Computed values

The (10-10) face of trigonal NiZnSb2 in P-3m1 was studied in RPBE, where its ΔE‡(NH3* dissociation, RPBE) equals 1.69 eV, its Ea(NH3(g) dissociative adsorption, RPBE) equals 1.52 eV, its RPBE dissociative adsorption energy of NH3 (adjacent fragments) equals 1.39 eV, its ETS for NH3 dissociation in RPBE equals 1.52 eV and its adsorption energy of intact NH3 (RPBE) equals -0.17 eV.